| crystal | system | theory | remark | initial-state In 1s core-level shift (CLS) from the mean In binding energy in the defect-free film [eV] | In 1s binding energy shift without final-state effects, relative to the same atom in the absence of the defect [eV] |
|---|---|---|---|---|---|
| InGaZnO₄ (amorphous, low density, 5.53 g/cm³) | In atom (bonded to 6 O; 2.79 Å from the defect) at an O vacancy holding one H (charge -1; as H on metal; the missing O was bonded to 2 In, 1 Ga and 1 Zn; nearest metals Zn at 1.9 Å, Ga at 2.0 Å, In at 2.6 Å, In at 2.8 Å and Ga at 3.2 Å) | r2SCAN | not checked against measurements; a learned potential made the glass; metals trap two of the electrons, and in HSE06 such forms are almost never as stable as charge +1; without the cell's charged background, about 0.2 eV higher per unit of positive charge; with the core hole its sign may differ | 0.25 | 0.07 |